Calculated properties

HISS run on regular Si-Si bond with added F near the interface of SiO2 on relaxed Si0.5Ge0.5(001), within Si0.5Ge0.5, 0.7 Å from interface no. 2 (remark: one site in one model; a metastable level in HSE06; the same calculation in HSE06 missed its lab check) finished: transition level above valence band of Si0.5Ge0.5 (+1/0) = 0.70 eV